First-principles data

## SnGeSeTe [Pm]
DFT (LDA) results
remark: doubtful: the gap is so narrow that the bands may be inverted
directional harmonic mean hole mass ⟨1/mh*⟩⁻¹: 0.263 m_e

## AlSiGeTaO₈ [I4̄m2, No. 119], biaxially strained by +0.5% in the (001) plane
GLLB-SC results
directional harmonic mean hole mass ⟨1/mh*⟩⁻¹: 1.649 m_e

## LiPSe₂ [Cc, No. 9]
DFT-PBEsol results
directional harmonic mean hole mass ⟨1/mh*⟩⁻¹: 0.327 m_e

## zinc silicon nitride (ZnSiN₂) [R3m, No. 160]
PBE+D3(BJ) results
directional harmonic mean hole mass ⟨1/mh*⟩⁻¹: 0.646 m_e
Hill shear modulus: 93.26 GPa
Hill-averaged Young's modulus: 237.9 GPa
elastic stiffness coefficient c11: 322.8 GPa
elastic stiffness coefficient c12: 108.8 GPa

## YLuO₃ [P3m1, No. 156], biaxially strained by -2% in the (0001) plane
SCAN results
directional harmonic mean hole mass ⟨1/mh*⟩⁻¹: 0.951 m_e

## GaAlO₃ [R32, No. 155]
DFT-PBE results
remark: doubtful
directional harmonic mean hole mass ⟨1/mh*⟩⁻¹: 1.516 m_e

## ScZnAlC₂ [P4̄m2, No. 115]
DFT-PBE results
directional harmonic mean hole mass ⟨1/mh*⟩⁻¹: 2.148 m_e

## Sr₃HfTi₂O₉ [Cmmm, No. 65], biaxially strained by +2% in the (001) plane
DFT-PBEsol results
directional harmonic mean hole mass ⟨1/mh*⟩⁻¹: 1.299 m_e
⟨σ∥⟩ (tension positive): 7.114 GPa